Computed values

## monoclinic V₄SeS₃ (space group Pm)
DFT-PBEsol results
remark: doubtful: two programs disagree under PBEsol
extinction coefficient at 589 nm: 3.249

## tetragonal V₈Ga₂PbSi (space group I4/mmm)
DFT-r2SCAN results
remark: doubtful: two programs disagree under PBEsol
extinction coefficient at 589 nm: 2.903

## tetragonal TaNb₂Ge₂ (space group P4/mbm)
DFT-PBEsol results
remark: doubtful: two programs disagree under PBEsol
extinction coefficient at 589 nm: 3.120

## tetragonal FeIn₃ (space group P4₂/mnm)
DFT-PBEsol results
remark: doubtful: two programs disagree under PBEsol
extinction coefficient at 589 nm: 2.113

## cubic Ag (metallic silver) (space group Im-3m)
DFT-r2SCAN results
remark: doubtful: two programs disagree under PBEsol
extinction coefficient at 589 nm: 3.050
refractive index n (λ = 193 nm): 1.087
extinction coefficient at 193 nm: 1.078
lab value: Ag (Fm-3m): refractive index 0.05 (at 600 nm, 300 K)

## Cd2Hg2MgZn5Se10 (space group Pm)
DFT-HSE06 results
remark: doubtful
extinction coefficient at 589 nm: 0.279

## rhombohedral Sr₂SnPbH₁₂ (space group R-3)
DFT-PBEsol results
remark: doubtful: two programs disagree under PBEsol
extinction coefficient at 589 nm: 0.954
refractive index n (λ = 193 nm): 1.823

## orthorhombic ZnCd₇SeTe₇ (space group Pmm2)
DFT-PBEsol results
remark: doubtful
extinction coefficient at 589 nm: 0.513
extinction coefficient at 193 nm: 2.249

## orthorhombic Na₂AgAsS₄ (space group Pmn2₁)
DFT-HSE06 results
remark: doubtful
extinction coefficient at 589 nm: 0.000

## tetragonal SrPd₃Ga (space group P4/nmm)
SCAN results
remark: doubtful
extinction coefficient at 589 nm: 3.278

## Sr2Pd3Au3Ga2 (space group C2/m)
SCAN results
remark: doubtful
extinction coefficient at 589 nm: 3.551

## orthorhombic Nb₆AlGaC₂ (space group Amm2)
DFT-r2SCAN results
remark: doubtful: two programs disagree under PBEsol
extinction coefficient at 589 nm: 3.075

## orthorhombic Ta₂NbMoB₄ (space group Amm2)
DFT-PBEsol results
remark: doubtful: two programs disagree under PBEsol
extinction coefficient at 589 nm: 2.815
extinction coefficient at 193 nm: 2.338

## orthorhombic HfAl₃ (hafnium trialuminide) (space group Fmmm)
DFT-PBEsol results
remark: doubtful: two programs disagree under PBEsol
extinction coefficient at 589 nm: 2.843

## tetragonal tungstia (space group P4/nmm)
HLE17 results
remark: doubtful
extinction coefficient at 589 nm: 0.803

## tetragonal ZrSe (space group I4₁md)
DFT-r2SCAN results
remark: doubtful
extinction coefficient at 589 nm: 2.642

## tetragonal Sn₂SeTe (space group I4₁/amd)
DFT-PBEsol results
remark: doubtful: two programs disagree under PBEsol
extinction coefficient at 589 nm: 5.542

## monoclinic Bi₂Sb₂SeTe₅ (space group P2/m)
HLE16 results
remark: doubtful
extinction coefficient at 589 nm: 3.726

## monoclinic Mn₂Co₂Ni₅ (space group C2/m)
DFT-r2SCAN results
remark: doubtful: two programs disagree under PBEsol
extinction coefficient at 589 nm: 3.792

## orthorhombic Zn₃Cd₅SeTe₇ (space group Pmm2)
DFT-HSE06 results
remark: doubtful
extinction coefficient at 589 nm: 0.170
refractive index n (λ = 193 nm): 1.947
extinction coefficient at 193 nm: 1.976

## Ca2AgCu3P4 (space group P-4m2)
DFT-r2SCAN results
remark: doubtful
extinction coefficient at 589 nm: 1.113

## kesterite CZGeS, Cu-site Ga (site 1 of 2), 1-in-8 replacement
DFT-PBEsol results
remark: doubtful: two programs disagree under PBEsol
extinction coefficient at 589 nm: 0.796

## monoclinic Bi₄SeTe₅ (space group P2/m)
B3LYP results
remark: doubtful
extinction coefficient at 589 nm: 1.428

## tetragonal V₄GaPb (space group P4/mmm)
DFT-PBEsol results
remark: doubtful: two programs disagree under PBEsol
extinction coefficient at 589 nm: 3.012

## ullmannite-type IrSbSe
DFT-r2SCAN results
remark: doubtful: two programs disagree under PBEsol
extinction coefficient at 589 nm: 0.765

## orthorhombic HfAl₂Ga (space group F222)
DFT-r2SCAN results
remark: doubtful
extinction coefficient at 589 nm: 1.953